## barium manganese fluoride (BaMnF4) in I4/mcm, no. 140
r²SCAN+U results
mean electron effective mass: 0.65 electron masses

## AgGeH2F8 in P-1, no. 2
r²SCAN+rVV10 results
mean electron effective mass: 20.00 electron masses

## CdSb2S4 in C2/m, no. 12
r²SCAN+rVV10 results
mean electron effective mass: 0.43 electron masses

## Mg14ZnVO16 in Pmmm, no. 47
r²SCAN+U results
mean electron effective mass: 0.39 electron masses

## Na2CeVO4 in P2/m
r²SCAN+U results
mean electron effective mass: 20.00 electron masses

## SrCaMg2F8 in I-4, no. 82
DFT-r2SCAN results
mean electron effective mass: 0.55 electron masses

## Na3Cr2TiTe6 in C2/m, no. 12
r²SCAN+rVV10 results
mean electron effective mass: 1.40 electron masses

## Tl2OsI2Br4 in C2/m, no. 12
r²SCAN+rVV10 results
mean electron effective mass: 1.70 electron masses

## ordered Ba0.5Ca0.5Te in R-3m, no. 166
r²SCAN+rVV10 results
mean electron effective mass: 0.38 electron masses

## DyAgZrS4 in Imma, no. 74
DFT-r2SCAN results
mean electron effective mass: 0.44 electron masses

## chlorine (Cl) in Cmce, no. 64
r²SCAN+rVV10 results
mean electron effective mass: 2.50 electron masses

## Rb3PaO4 in P2/c, no. 13
DFT-r2SCAN results
mean electron effective mass: 12.00 electron masses